Calculated properties

TASK gives Sn on Si's site near the interface of SiO2 on Si0.75Ge0.25(001) strained to Si (at a depth of 1.1 Å in amorphous SiO₂ from interface 1, 4-fold coordinated by O) (remark: one site in one model; shallow levels aren't counted) a stable charge from the valence band maximum to the conduction band minimum of Si₀.₇₅Ge₀.₂₅ of 0.00 e.